Compound, Symmetry, Case, Functional, Remark, Result
gaseous FeF2(CO), -, name: carbonyldifluoroiron, binary-encounter-Bethe (BEB) theory on Hartree-Fock orbitals with an ωB97M-V threshold, not checked against measurements; Hartree-Fock's electronic state may differ from DFT's, total ionization cross section at an incident electron energy of 12 eV 0.0313 Å²; total ionization cross section at an incident electron energy of 15 eV 0.103 Å²; total ionization cross section at an incident electron energy of 20 eV 0.946 Å²; total ionization cross section at an incident electron energy of 30 eV 3.12 Å²; total ionization cross section at an incident electron energy of 50 eV 5.54 Å²; total ionization cross section at an incident electron energy of 70 eV 6.60 Å²
Li2PdGa, F-43m, -, r²SCAN+SOC, not checked against measurements, "resistivity–mean free path product, constant-λ approximation 8.31 ×10⁻¹⁶ Ω m²"